First-principles data

PBEsol gives a neutral O interstitial in MgNiO2 (R-3m) (28-atom cell) a total spin moment ms of the cell of 14 μ_B and a highest spin magnetic moment among all atomic sites of 1.522 μ_B.

PBE gives a substitutional In impurity at the Ge site (site 1 of 2) in YGe2NbO8 (#82) (1 of 4 replaced) (remark: doubtful) a total spin moment ms of the cell of 0.000 μ_B and a highest spin magnetic moment among all atomic sites of 0.000 μ_B.